Relaxed structures from a DFT study of Ir on Al's site in GaAl3P4 (P-43m)

They can include metastable forms and reference structures, such as a clean host or a free molecule. Learned potentials proposed many of the starting structures, and made any amorphous part.

A periodic cell (Al35Ga12IrP48, charge -1, atomic moments summing to 1.8 μB), relaxed in r2SCAN:
96
Lattice="5.4726 10.9453 5.4726 5.4726 5.4726 -10.9453 -5.4726 10.9453 -5.4726" pbc="T T T"
P 1.342 17.81 -15.026
Al 2.736 10.942 -13.679
Al 0.002 13.687 -13.681
Al 2.713 16.429 -13.698
P 1.363 15.055 -12.313
P 4.091 17.79 -12.322
P 4.094 23.258 -12.32
Al 2.729 13.682 -10.953
Ga -0.025 16.433 -10.959
Ga 5.464 16.422 -10.952
Al 2.713 19.166 -10.963
Al 2.763 8.221 -10.925
Ga 0.007 10.945 -10.944
Ga 5.451 10.928 -10.93
Al -2.735 13.679 -10.941
Ga 5.468 21.893 -10.946
P 1.378 12.31 -9.572
P 6.839 12.311 -9.576
P -1.373 15.042 -9.568
P 4.102 15.047 -9.58
P 1.367 17.786 -9.581
P 6.84 17.785 -9.573
P 4.102 20.519 -9.58
P 4.14 9.544 -9.548
Al 2.761 5.483 -8.194
Al 0.013 8.205 -8.209
Ir 5.476 8.2 -8.208
Al -2.73 10.937 -8.208
Al 2.762 10.921 -8.221
Al 8.183 10.921 -8.198
Al -0.001 13.671 -8.211
Al 5.472 13.676 -8.209
Al 2.73 16.416 -8.216
Al 8.213 16.418 -8.203
Al 5.474 19.162 -8.208
Al 2.74 21.888 -8.212
P 4.13 6.866 -6.867
P 6.809 9.546 -6.867
P 1.378 9.572 -6.844
P -1.371 12.313 -6.843
P 4.104 12.312 -6.843
P 1.368 15.045 -6.844
P 6.843 15.047 -6.841
P 4.103 17.786 -6.848
P 9.577 17.784 -6.839
P 1.368 20.52 -6.844
P 6.847 20.519 -6.839
P 4.105 23.26 -6.843
Ga 0.004 5.473 -5.467
Al -2.731 8.207 -5.473
Al 2.758 8.194 -5.489
Ga 0.004 10.938 -5.481
Ga 5.495 10.928 -5.488
Ga -5.448 10.957 -5.46
Al -2.758 13.666 -5.458
Al 2.739 13.674 -5.477
Al 8.217 13.685 -5.465
Ga -0.006 16.41 -5.471
Ga 5.48 16.423 -5.468
Al 2.738 19.15 -5.475
P 1.375 6.841 -4.099
P -1.367 9.578 -4.108
P 4.107 9.576 -4.109
P 1.371 12.312 -4.103
P 6.848 12.319 -4.1
P -1.376 15.045 -4.104
P 4.106 15.046 -4.105
P 9.583 15.055 -4.105
P 1.369 17.784 -4.105
P 6.855 17.786 -4.099
P 4.108 20.515 -4.107
Al 0.001 2.731 -2.728
Al 2.729 5.46 -2.731
Al -0.005 8.205 -2.741
Al 5.471 8.204 -2.744
Al 2.739 10.934 -2.742
Al -0.009 13.677 -2.739
Al 5.481 13.682 -2.734
Al 2.737 16.412 -2.737
Al -0.001 19.148 -2.735
P 1.364 4.101 -1.363
P -1.373 6.845 -1.374
P 4.099 6.841 -1.373
P 1.365 9.575 -1.371
P 4.099 12.316 -1.375
P 1.367 15.046 -1.371
P 6.843 15.049 -1.364
P 4.104 17.785 -1.374
P 1.375 20.512 -1.377
Al 2.729 8.202 0.002
Ga 5.471 10.945 0
Al 2.734 13.678 0.002
P 4.102 9.573 1.368
P 6.844 12.31 1.372
P 4.104 15.045 1.369
P 1.37 17.787 1.37

A periodic cell (Al35Ga12IrP48, charge +1, atomic moments summing to 0.6 μB), relaxed in r2SCAN:
96
Lattice="5.4726 10.9453 5.4726 5.4726 5.4726 -10.9453 -5.4726 10.9453 -5.4726" pbc="T T T"
P 1.331 17.852 -14.954
Al 0 13.681 -13.677
Al 2.749 16.427 -13.639
P 1.377 15.042 -12.309
P 4.092 23.246 -12.313
Ga 0.03 16.441 -10.959
Ga 5.443 5.501 -10.918
Al 2.744 13.678 -10.933
Al 2.775 19.121 -10.923
Ga 5.475 21.888 -10.941
P 4.085 9.529 -9.563
P 1.362 12.315 -9.569
P 6.842 12.308 -9.569
P 4.11 15.049 -9.572
P -1.371 15.072 -9.598
P 1.379 17.788 -9.567
P 4.108 20.524 -9.574
P 6.842 23.26 -9.568
Ir 5.459 8.262 -8.223
Al 2.711 10.948 -8.191
Al -2.753 10.955 -8.204
Al -0.012 13.701 -8.207
Al 5.477 13.683 -8.207
Al 2.741 16.41 -8.202
Al 0.005 19.155 -8.208
Al 5.473 19.153 -8.21
Al 2.733 21.882 -8.212
P 4.167 6.908 -6.909
P 6.841 9.482 -6.863
P 4.103 12.309 -6.854
P 1.342 9.583 -6.843
P -1.394 12.326 -6.828
P 1.367 15.048 -6.84
P 6.839 15.053 -6.843
P 4.098 17.794 -6.846
P 9.571 17.804 -6.84
P 1.363 20.525 -6.842
P 6.831 20.534 -6.849
P 4.097 23.262 -6.849
Al 2.738 2.745 -5.484
Al -2.743 8.216 -5.457
Al 2.735 8.249 -5.488
Ga 5.454 10.927 -5.491
Ga -0.011 10.959 -5.464
Al -2.735 13.724 -5.457
Al 2.735 13.677 -5.474
Al 8.202 13.677 -5.484
Ga 0.015 16.435 -5.473
Ga 5.457 16.413 -5.481
Al 8.169 19.143 -5.495
Al 2.732 19.161 -5.473
Ga 5.465 21.895 -5.473
P 1.381 6.848 -4.122
P -1.378 9.592 -4.096
P 4.107 9.576 -4.104
P 1.373 12.313 -4.102
P 6.846 12.297 -4.125
P 4.096 15.049 -4.108
P 9.571 15.044 -4.105
P -1.342 15.054 -4.101
P 1.372 17.804 -4.092
P 6.818 17.796 -4.114
P 4.089 20.537 -4.102
Al 5.478 13.683 -2.758
Al -2.729 16.4 -2.758
Al 8.207 16.436 -2.779
Al 0.001 2.741 -2.737
Al -2.732 5.467 -2.737
Al 2.746 5.486 -2.743
Al 0.013 8.221 -2.736
Al 2.744 10.952 -2.734
Al 0.02 13.682 -2.728
Al 2.735 16.421 -2.734
Al -0.006 19.162 -2.721
Al 5.45 19.16 -2.742
P 1.37 4.113 -1.373
P -1.365 6.836 -1.368
P 4.107 6.847 -1.37
P 1.388 9.572 -1.367
P -1.336 12.309 -1.357
P 4.114 12.328 -1.374
P 1.378 15.053 -1.362
P 6.855 15.068 -1.385
P 4.093 17.799 -1.366
P 1.359 20.547 -1.337
Ga 0.019 5.473 -0.001
Al 2.747 8.206 0.007
Ga 0.026 10.933 0.015
Ga 5.474 10.952 0
Al 2.744 13.683 0.003
Ga 5.472 16.425 -0.01
P 4.111 9.579 1.373
P 1.382 12.318 1.379
P 6.843 12.33 1.365
P 4.115 15.055 1.364
Al 2.743 10.941 2.74

A periodic cell (Al17Ga6IrP24, charge +2), relaxed in HSE06:
48
Lattice="-5.4726 -5.4726 5.4726 -5.4726 5.4726 5.4726 -5.4726 0 -10.9453" pbc="T T T"
P -6.792 1.427 -6.889
Al -8.208 -2.67 -5.486
Ga -10.895 0.019 -5.495
Ga -5.403 -0.003 -5.468
Al -8.213 2.801 -5.458
P -6.831 -1.351 -4.121
P -9.562 1.382 -4.12
P -9.64 -4.036 -4.045
P -12.246 -1.424 -4.042
Al -8.197 0.015 -2.789
Ir -10.953 -2.736 -2.729
Al -13.694 0.013 -2.685
Al -2.737 -0.008 -2.737
Al -10.947 2.737 -2.736
Al -5.48 2.736 -2.705
P -9.647 -1.424 -1.429
P -4.097 -1.381 -1.376
P -6.864 1.346 -1.37
P -12.334 1.386 -1.352
P -9.571 4.084 -1.369
P -15.064 -1.35 -1.35
Al -8.201 -2.792 0.002
Ga -10.998 0.02 0.019
Ga -5.477 -0.02 -0.017
Ga -0.073 0 -0.006
Al -8.203 2.721 0.007
P -6.86 -1.378 1.342
P -9.583 -4.089 1.387
P -12.326 -1.346 1.396
P -9.567 1.341 1.36
P -4.131 1.37 1.37
P -6.849 4.094 1.375
Al -5.466 -2.738 2.702
Al -8.209 -0.028 2.735
Al -2.736 0.008 2.673
Al -10.929 2.733 2.721
Al -13.685 0.01 2.8
Al -5.492 2.734 2.75
P -6.837 -4.088 4.085
P -9.558 -1.378 4.127
P -4.096 -1.349 4.079
P -6.851 1.341 4.112
P -12.29 1.371 4.103
Al -8.218 -2.792 5.47
Ga -10.943 -0.02 5.485
Al -8.216 2.72 5.465
P -9.557 1.345 6.84
P -6.848 4.084 6.843

A periodic cell (Al17Ga6IrP24, charge +1, net moment 1 μB), relaxed in HSE06:
48
Lattice="-5.4726 -5.4726 5.4726 -5.4726 5.4726 5.4726 -5.4726 0 -10.9453" pbc="T T T"
P -6.846 -1.354 -9.555
P -6.877 1.469 -6.86
P -9.575 -1.355 -6.84
P -9.61 4.134 -6.802
Al -8.163 -2.688 -5.503
Ga -5.435 0.049 -5.502
Ga -10.98 -5.424 -5.435
Ga -10.932 -0.031 -5.433
Al -8.25 2.787 -5.435
P -9.532 -4.012 -4.072
P -6.809 -1.339 -4.135
P -9.582 1.369 -4.096
P -12.287 -1.446 -3.989
Al -8.193 -0.001 -2.779
Ir -10.946 -2.8 -2.739
Al -13.699 0.005 -2.683
Al -2.732 0 -2.732
Al -10.942 2.746 -2.733
Al -5.466 2.735 -2.722
P -9.613 -1.455 -1.473
P -4.094 -1.376 -1.37
P -12.303 1.373 -1.37
P -6.859 1.362 -1.378
P -9.569 4.12 -1.379
Al -8.192 -2.771 -0.018
Ga -10.954 -0.031 -0.033
Ga -5.483 -0.009 -0.014
Al -8.211 2.738 -0.003
P -9.569 1.338 1.343
P -9.563 -4.087 1.373
P -12.307 -1.359 1.377
P -6.858 -1.373 1.353
P -4.145 1.372 1.381
P -6.845 4.098 1.377
Al -5.474 -2.732 2.729
Al -8.209 -0.011 2.741
Al -2.757 0.023 2.717
Al -10.92 2.739 2.71
Al -13.652 0.016 2.763
Al -5.497 2.738 2.771
P -6.846 -4.084 4.108
P -9.558 -1.377 4.128
P -6.847 1.336 4.14
P -12.275 1.373 4.098
Al -8.222 -2.773 5.5
Ga -10.931 -0.006 5.49
Al -8.204 2.737 5.486
P -9.559 1.364 6.859

A periodic cell (Al17Ga6IrP24), relaxed in HSE06:
48
Lattice="-5.4726 -5.4726 5.4726 -5.4726 5.4726 5.4726 -5.4726 0 -10.9453" pbc="T T T"
P -6.859 -1.327 -9.542
P -6.949 1.5 -6.851
P -9.585 -1.375 -6.819
Al -8.12 -2.709 -5.521
Ga -5.465 0.089 -5.548
Ga -10.955 -5.388 -5.403
Ga -10.969 -0.084 -5.384
Al -8.298 2.763 -5.424
P -6.786 -1.331 -4.155
P -9.457 -3.993 -4.098
P -9.607 1.347 -4.072
P -12.312 -1.481 -3.938
Al -8.188 -0.024 -2.776
Ir -10.941 -2.879 -2.75
Al -13.713 -0.015 -2.698
Al -2.736 0.004 -2.735
Al -10.947 2.752 -2.737
P -9.594 -1.492 -1.528
P -4.099 -1.376 -1.373
P -12.286 1.349 -1.401
P -6.86 1.372 -1.391
P -9.564 4.143 -1.401
Al -8.194 -2.757 -0.053
Ga -10.926 -0.084 -0.089
Ga -5.497 -0.004 -0.016
Al -8.221 2.749 -0.018
P -9.57 1.325 1.318
P -9.554 -4.087 1.351
P -12.306 -1.378 1.35
P -6.864 -1.378 1.35
P -4.162 1.369 1.383
P -6.846 4.098 1.374
Al -10.935 -2.74 2.727
Al -5.49 -2.732 2.746
Al -13.627 0.024 2.723
Al -8.212 -0.005 2.737
Al -10.913 2.736 2.688
Al -2.786 0.033 2.756
Al -5.508 2.734 2.784
P -6.866 -4.082 4.125
P -9.561 -1.382 4.12
P -12.257 1.37 4.09
P -6.85 1.324 4.156
P -4.162 4.139 4.153
Al -8.229 -2.752 5.528
Ga -10.923 -0.003 5.488
Al -8.199 2.749 5.493
P -9.568 1.38 6.865

A periodic cell (Al17Ga6IrP24, charge -1, net moment 3 μB), relaxed in HSE06:
48
Lattice="-5.4726 -5.4726 5.4726 -5.4726 5.4726 5.4726 -5.4726 0 -10.9453" pbc="T T T"
Al -8.192 0.008 -8.196
P -6.821 1.384 -6.858
Al -8.23 -2.751 -5.461
Ga -5.501 0.001 -5.48
Al -8.191 2.721 -5.484
P -9.602 -4.087 -4.085
P -12.284 -1.389 -4.086
P -6.86 -1.376 -4.093
P -9.576 1.369 -4.105
P -4.109 1.366 -4.106
Ir -10.949 -2.742 -2.735
Al -5.486 -2.736 -2.734
Al -13.658 -0.01 -2.749
Al -8.234 -0.01 -2.724
Al -2.739 0.008 -2.737
Al -10.948 2.728 -2.736
Al -5.476 2.738 -2.741
P -6.849 -4.105 -1.366
P -15.033 -1.376 -1.379
P -9.608 -1.391 -1.387
P -4.105 -1.37 -1.371
P -12.318 1.369 -1.365
P -6.846 1.371 -1.368
P -9.581 4.102 -1.368
Al -8.232 -2.726 -0.013
Ga -16.392 0.001 0.005
Ga -10.936 -0.012 -0.012
Ga -5.473 0.001 0.002
Al -8.214 2.74 -0.001
P -12.318 -1.367 1.371
P -6.848 -1.37 1.371
P -9.579 1.376 1.376
P -4.098 1.368 1.367
P -6.843 4.104 1.372
Al -5.473 -2.735 2.74
Al -13.702 0.009 2.725
Al -8.21 0.007 2.736
Al -5.462 2.738 2.735
P -6.84 -4.106 4.105
P -9.573 -1.371 4.101
P -4.103 -1.369 4.102
P -6.841 1.377 4.097
Al -8.187 -2.725 5.485
Ga -10.946 0 5.469
Ga -5.482 -0.012 5.482
Al -8.206 2.739 5.474
P -9.576 1.371 6.84
P -6.84 4.103 6.84

A periodic cell (Al17Ga6IrP24, charge -2, net moment 2 μB), relaxed in HSE06:
48
Lattice="-5.4726 -5.4726 5.4726 -5.4726 5.4726 5.4726 -5.4726 0 -10.9453" pbc="T T T"
P -6.838 -1.334 -9.566
Al -8.2 0.034 -8.16
P -6.892 1.43 -6.816
Al -8.186 -2.755 -5.492
Ga -5.534 0.04 -5.499
Al -8.234 2.716 -5.453
Ga -10.888 -5.435 -5.449
Ga -10.982 -0.06 -5.414
P -9.523 -4.049 -4.133
P -6.845 -1.378 -4.093
P -9.6 1.358 -4.079
P -12.252 -1.451 -4.011
Al -13.642 -0.04 -2.759
Ir -10.945 -2.886 -2.741
Al -5.48 -2.737 -2.735
Al -8.252 -0.042 -2.713
Al -2.739 0.015 -2.737
Al -10.947 2.737 -2.737
P -9.642 -1.454 -1.462
P -6.849 -4.1 -1.366
P -4.105 -1.362 -1.361
P -12.292 1.359 -1.393
P -6.854 1.381 -1.385
P -9.584 4.138 -1.378
Ga -10.908 -0.06 -0.061
Al -8.252 -2.699 -0.046
Ga -5.489 0.017 0.005
Al -8.227 2.753 -0.015
P -9.572 -4.102 1.355
P -12.311 -1.374 1.364
P -6.858 -1.371 1.371
P -9.586 1.373 1.36
P -4.1 1.372 1.367
P -6.843 4.111 1.363
Al -10.94 -2.731 2.721
Al -13.692 0.031 2.689
Al -8.21 0.024 2.737
Al -5.47 2.735 2.736
Al -5.482 -2.732 2.752
P -6.851 -4.103 4.118
P -9.564 -1.371 4.104
P -4.109 -1.374 4.108
P -6.835 1.373 4.115
P -4.103 4.094 4.093
Al -8.168 -2.699 5.52
Ga -10.934 0.018 5.467
Al -8.195 2.753 5.49
P -9.569 1.381 6.858

A periodic cell (Al17Ga6IrP24, charge -4), relaxed in HSE06:
48
Lattice="-5.4726 -5.4726 5.4726 -5.4726 5.4726 5.4726 -5.4726 0 -10.9453" pbc="T T T"
P -6.823 -1.336 -9.58
Al -8.149 0.039 -8.136
P -6.764 1.428 -6.905
P -9.564 -1.378 -6.83
Ga -5.587 0.014 -5.503
Al -8.144 2.666 -5.537
Al -8.256 -2.806 -5.429
P -9.634 -4.051 -4.069
P -12.231 -1.418 -4.073
P -6.888 -1.404 -4.062
P -9.567 1.367 -4.115
Al -13.585 -0.035 -2.805
Al -10.935 2.718 -2.75
Ir -10.933 -2.735 -2.747
Al -5.498 -2.724 -2.716
Al -8.281 -0.038 -2.687
Al -2.729 0.039 -2.747
P -6.877 -4.096 -1.379
P -9.639 -1.413 -1.42
P -4.1 -1.341 -1.368
P -12.298 1.373 -1.379
P -6.828 1.404 -1.388
P -9.584 4.134 -1.38
Al -8.274 -2.67 -0.056
Ga -10.885 -0.03 -0.052
Ga -16.29 0.006 0.008
Ga -5.471 0.04 0.011
Al -8.219 2.767 -0.023
P -9.58 -4.109 1.338
P -12.309 -1.378 1.34
P -6.83 4.132 1.349
P -6.844 -1.355 1.38
P -9.576 1.424 1.391
P -4.056 1.379 1.357
Al -13.731 0.035 2.645
Al -10.932 -2.712 2.695
Al -8.202 0.051 2.732
Al -5.435 2.75 2.701
Al -5.471 -2.712 2.76
P -6.82 -4.113 4.114
P -9.565 -1.356 4.082
P -6.827 1.426 4.069
Ga -10.935 0.044 5.443
Al -8.124 -2.672 5.505
Ga -5.515 -0.033 5.506
Al -8.186 2.767 5.48
P -9.573 1.4 6.846
P -9.511 -1.403 9.513

A periodic cell (Al17Ga6IrP24, charge -3, net moment 1 μB), relaxed in HSE06:
48
Lattice="-5.4726 -5.4726 5.4726 -5.4726 5.4726 5.4726 -5.4726 0 -10.9453" pbc="T T T"
P -6.826 -1.337 -9.572
Al -8.157 0.056 -8.152
P -6.814 1.454 -6.855
P -9.54 -1.382 -6.842
Al -8.204 -2.807 -5.473
Ga -5.563 0.034 -5.496
Al -8.21 2.665 -5.482
P -9.599 -4.007 -4.089
P -12.283 -1.473 -4.109
P -6.863 -1.405 -4.087
P -9.599 1.326 -4.089
P -4.11 1.358 -4.112
Al -13.61 -0.082 -2.788
Al -5.494 2.74 -2.772
Ir -10.955 -2.745 -2.741
Al -5.488 -2.741 -2.728
Al -8.276 -0.083 -2.696
Al -2.736 0.013 -2.74
Al -10.943 2.716 -2.741
P -6.86 -4.104 -1.364
P -9.6 -1.484 -1.385
P -4.103 -1.364 -1.361
P -12.285 1.326 -1.395
P -6.86 1.371 -1.391
P -9.59 4.136 -1.379
Al -8.226 -2.702 0.001
Ga -10.898 -0.084 -0.045
Ga -16.323 0.039 0.021
Ga -5.483 0.021 0.007
Al -8.23 2.751 -0.024
P -12.345 -1.38 1.358
P -6.822 -1.367 1.402
P -9.582 1.384 1.37
P -4.081 1.372 1.357
P -6.842 4.109 1.355
Al -8.206 0.029 2.734
Al -13.731 0.056 2.671
Al -5.455 2.737 2.72
Al -5.451 -2.735 2.764
P -6.834 -4.117 4.105
P -9.595 -1.367 4.065
P -6.832 1.391 4.093
P -4.08 4.073 4.081
Al -8.187 -2.7 5.462
Ga -5.511 -0.08 5.499
Ga -10.935 0.019 5.458
Al -8.186 2.752 5.489
P -9.557 1.37 6.854

A periodic cell (Al17Ga6IrP24, net moment 2 μB), relaxed in HSE06:
48
Lattice="-5.4726 -5.4726 5.4726 -5.4726 5.4726 5.4726 -5.4726 0 -10.9453" pbc="T T T"
P -6.838 -1.345 -9.565
Al -8.187 0.059 -8.214
P -9.542 -1.351 -6.858
P -6.84 1.485 -6.838
Ga -10.947 -5.426 -5.458
Al -8.169 -2.722 -5.509
Ga -10.944 -0.051 -5.459
Ga -5.473 0.048 -5.491
Al -8.251 2.753 -5.436
P -9.581 -3.992 -4.108
P -12.31 -1.482 -4.103
P -6.827 -1.358 -4.121
P -9.593 1.34 -4.087
P -4.108 1.373 -4.085
Ir -10.946 -2.738 -2.736
Al -13.659 -0.05 -2.733
Al -8.235 -0.052 -2.74
Al -2.736 -0.007 -2.737
Al -10.947 2.737 -2.737
Al -5.504 2.736 -2.738
P -6.828 -4.097 -1.364
P -9.587 -1.482 -1.363
P -4.101 -1.375 -1.364
P -12.299 1.342 -1.385
P -6.876 1.351 -1.383
P -9.582 4.126 -1.38
Al -8.183 -2.76 0.035
Ga -10.947 -0.049 -0.013
Ga -5.487 -0.002 -0.006
Al -8.222 2.74 -0.011
P -12.35 -1.35 1.387
P -6.831 -1.371 1.386
P -9.579 1.353 1.353
P -4.121 1.374 1.362
P -6.845 4.096 1.365
Al -5.445 -2.736 2.737
Al -8.211 0 2.737
Al -13.706 0.058 2.74
Al -10.937 2.736 2.725
Al -5.484 2.733 2.748
P -6.84 -4.098 4.086
P -9.591 -1.372 4.087
P -6.842 1.35 4.124
P -4.122 4.113 4.119
Al -8.237 -2.76 5.438
Ga -10.935 -0.001 5.477
Al -8.199 2.74 5.485
P -9.546 1.351 6.855

A periodic cell (Al17Ga6IrP24, charge -2), relaxed in HSE06:
48
Lattice="-5.4726 -5.4726 5.4726 -5.4726 5.4726 5.4726 -5.4726 0 -10.9453" pbc="T T T"
P -6.822 -1.311 -9.558
Al -8.158 0.111 -8.171
P -9.506 -1.352 -6.853
P -6.857 1.55 -6.821
P -9.589 4.102 -6.824
Al -8.14 -2.777 -5.525
Ga -5.538 0.095 -5.504
Ga -10.884 -5.377 -5.44
Al -8.279 2.697 -5.421
P -9.564 -3.919 -4.122
P -6.831 -1.372 -4.121
P -9.622 1.292 -4.063
P -4.109 1.372 -4.082
Al -13.62 -0.12 -2.773
Al -5.534 2.74 -2.766
Ir -10.95 -2.732 -2.736
Al -5.474 -2.733 -2.745
Al -8.271 -0.12 -2.701
Al -2.738 0 -2.736
Al -10.946 2.727 -2.737
P -6.835 -4.09 -1.353
P -4.101 -1.372 -1.356
P -12.269 1.295 -1.412
P -6.891 1.352 -1.391
P -9.599 4.162 -1.386
P -9.563 -1.559 -1.338
Ga -10.908 -0.12 -0.038
Ga -5.493 0.013 0.002
Al -8.242 2.759 -0.03
Al -8.169 -2.729 0.065
P -9.585 1.365 1.349
P -6.801 -1.361 1.427
P -12.384 -1.35 1.38
P -4.114 1.385 1.353
P -6.848 4.101 1.357
Al -8.211 0.027 2.738
Al -13.736 0.111 2.698
Al -5.475 2.741 2.748
Al -5.416 -2.731 2.765
P -9.623 -1.363 4.048
P -6.838 -4.1 4.082
P -6.836 1.366 4.127
Al -8.251 -2.729 5.407
Ga -5.509 -0.121 5.506
Ga -10.929 0.014 5.47
Al -8.181 2.758 5.505
P -6.858 -1.556 6.807
P -9.531 1.351 6.866

A periodic cell (Al17Ga6IrP24, charge -1, net moment 1 μB), relaxed in HSE06:
48
Lattice="-5.4726 -5.4726 5.4726 -5.4726 5.4726 5.4726 -5.4726 0 -10.9453" pbc="T T T"
P -6.832 -1.308 -9.558
Al -8.191 0.086 -8.178
P -9.542 -1.348 -6.851
P -6.924 1.53 -6.778
P -9.601 4.118 -6.814
Al -8.112 -2.724 -5.553
Ga -5.507 0.093 -5.502
Ga -10.908 -5.382 -5.441
Ga -10.97 -0.096 -5.414
Al -8.3 2.748 -5.384
P -9.483 -3.954 -4.165
P -6.814 -1.352 -4.124
P -9.623 1.326 -4.052
P -12.274 -1.528 -4.031
Ir -10.94 -2.9 -2.739
Al -13.641 -0.076 -2.741
Al -8.248 -0.079 -2.724
Al -2.736 0.007 -2.733
Al -5.499 2.742 -2.74
Al -10.945 2.754 -2.733
P -6.819 -4.087 -1.358
P -9.618 -1.531 -1.43
P -4.099 -1.366 -1.357
P -12.263 1.326 -1.411
P -6.88 1.358 -1.387
P -9.584 4.163 -1.379
Ga -10.914 -0.094 -0.05
Al -8.203 -2.73 0.006
Ga -5.492 0.012 0.001
Al -8.228 2.759 -0.018
P -9.579 1.355 1.342
P -9.572 -4.088 1.383
P -6.836 -1.368 1.387
P -12.343 -1.348 1.387
P -4.122 1.384 1.366
P -6.843 4.106 1.369
Al -5.446 -2.729 2.749
Al -8.207 0.018 2.741
Al -13.692 0.083 2.716
Al -10.931 2.741 2.722
Al -5.483 2.738 2.76
P -6.846 -4.088 4.098
P -9.58 -1.368 4.094
P -6.835 1.352 4.142
Al -8.213 -2.729 5.476
Ga -10.924 0.011 5.479
Al -8.187 2.757 5.501
P -9.539 1.36 6.868

A periodic cell (Al17Ga6IrP24, charge +2), relaxed in DD-RSH-CAM with forces of up to 0.11 eV/Å left:
48
Lattice="-5.4726 -5.4726 5.4726 -5.4726 5.4726 5.4726 -5.4726 0 -10.9453" pbc="T T T"
P -6.793 1.433 -6.895
Al -8.211 -2.67 -5.485
Ga -10.895 0.017 -5.493
Ga -5.403 -0.001 -5.47
Al -8.21 2.802 -5.459
P -6.834 -1.353 -4.119
P -9.559 1.386 -4.119
P -9.64 -4.03 -4.039
P -12.247 -1.429 -4.037
Al -8.2 0.014 -2.79
Ir -10.952 -2.735 -2.728
Al -13.691 0.012 -2.684
Al -2.737 -0.008 -2.737
Al -10.947 2.736 -2.736
Al -5.481 2.736 -2.704
P -15.062 -1.352 -1.352
P -9.645 -1.428 -1.435
P -4.094 -1.384 -1.378
P -6.867 1.348 -1.373
P -12.337 1.39 -1.353
P -9.569 4.08 -1.371
Al -8.203 -2.793 0.001
Ga -10.998 0.017 0.017
Ga -5.477 -0.02 -0.017
Ga -0.072 0.002 -0.004
Al -8.203 2.72 0.007
P -6.864 -1.381 1.344
P -9.581 -4.087 1.391
P -12.33 -1.347 1.4
P -9.564 1.343 1.362
P -4.128 1.373 1.373
P -6.852 4.091 1.378
Al -5.465 -2.738 2.701
Al -8.209 -0.028 2.735
Al -2.733 0.009 2.672
Al -10.929 2.733 2.72
Al -13.688 0.012 2.801
Al -5.492 2.734 2.751
P -6.839 -4.086 4.081
P -9.555 -1.382 4.126
P -4.093 -1.35 4.075
P -6.854 1.343 4.11
P -12.292 1.374 4.099
Al -8.216 -2.792 5.471
Ga -10.943 -0.02 5.485
Al -8.216 2.719 5.465
P -9.553 1.346 6.843
P -6.85 4.08 6.844

A periodic cell (Al17Ga6IrP24, charge +1, net moment 1 μB), relaxed in DD-RSH-CAM:
48
Lattice="-5.4726 -5.4726 5.4726 -5.4726 5.4726 5.4726 -5.4726 0 -10.9453" pbc="T T T"
P -6.848 -1.356 -9.553
P -6.883 1.475 -6.864
P -9.572 -1.357 -6.843
P -9.609 4.133 -6.803
Al -8.162 -2.688 -5.503
Ga -5.436 0.053 -5.506
Ga -10.978 -5.42 -5.431
Ga -10.932 -0.034 -5.431
Al -8.251 2.788 -5.434
P -9.526 -4.005 -4.068
P -6.81 -1.34 -4.134
P -9.58 1.372 -4.093
P -12.289 -1.451 -3.983
Al -8.193 -0.001 -2.781
Ir -10.947 -2.8 -2.738
Al -13.698 0.004 -2.682
Al -2.732 0 -2.732
Al -10.942 2.747 -2.733
Al -5.466 2.735 -2.721
P -9.611 -1.46 -1.478
P -4.091 -1.38 -1.373
P -12.304 1.376 -1.373
P -6.862 1.363 -1.382
P -9.566 4.117 -1.381
Al -8.194 -2.772 -0.02
Ga -10.955 -0.034 -0.035
Ga -5.483 -0.009 -0.014
Al -8.211 2.737 -0.003
P -9.567 1.339 1.344
P -9.561 -4.085 1.376
P -12.31 -1.361 1.381
P -6.862 -1.376 1.355
P -4.143 1.374 1.384
P -6.847 4.095 1.379
Al -5.474 -2.732 2.728
Al -8.209 -0.012 2.741
Al -2.756 0.025 2.717
Al -10.92 2.739 2.708
Al -13.653 0.018 2.762
Al -5.497 2.738 2.773
P -6.848 -4.081 4.105
P -9.554 -1.38 4.127
P -6.849 1.337 4.138
P -12.276 1.376 4.095
Al -8.22 -2.773 5.502
Ga -10.931 -0.006 5.49
Al -8.204 2.737 5.486
P -9.555 1.365 6.862

A periodic cell (Al17Ga6IrP24), relaxed in DD-RSH-CAM:
48
Lattice="-5.4726 -5.4726 5.4726 -5.4726 5.4726 5.4726 -5.4726 0 -10.9453" pbc="T T T"
P -6.862 -1.328 -9.54
P -6.959 1.508 -6.851
P -9.582 -1.377 -6.823
Ga -5.466 0.095 -5.552
Al -8.115 -2.707 -5.525
Ga -10.954 -5.382 -5.399
Ga -10.968 -0.087 -5.382
Al -8.303 2.765 -5.42
P -6.786 -1.33 -4.155
P -9.446 -3.984 -4.098
P -9.606 1.349 -4.067
P -12.309 -1.487 -3.93
Al -8.189 -0.027 -2.776
Ir -10.942 -2.889 -2.75
Al -13.712 -0.017 -2.697
Al -2.736 0.004 -2.735
Al -10.947 2.754 -2.737
P -9.597 -1.499 -1.537
P -4.097 -1.379 -1.375
P -12.286 1.351 -1.405
P -6.864 1.373 -1.395
P -9.561 4.142 -1.403
Al -8.197 -2.757 -0.056
Ga -10.927 -0.087 -0.091
Ga -5.498 -0.004 -0.017
Al -8.222 2.748 -0.018
P -9.569 1.326 1.319
P -9.551 -4.084 1.353
P -12.309 -1.381 1.355
P -6.869 -1.382 1.351
P -4.16 1.372 1.386
P -6.849 4.094 1.377
Al -10.934 -2.741 2.728
Al -5.49 -2.732 2.745
Al -13.627 0.027 2.722
Al -8.212 -0.005 2.737
Al -10.913 2.736 2.686
Al -2.786 0.035 2.757
Al -5.508 2.734 2.785
P -6.869 -4.079 4.123
P -9.557 -1.385 4.119
P -12.259 1.373 4.087
P -6.851 1.325 4.155
P -4.163 4.14 4.153
Al -8.225 -2.751 5.531
Ga -10.922 -0.003 5.488
Al -8.199 2.748 5.493
P -9.564 1.381 6.869
